Calculated properties

Crystal, Space group, Functional, Volume [Å³ per atom]
AsGa₃In₂P₄, Cm, GFN1-xTB (tight binding), 24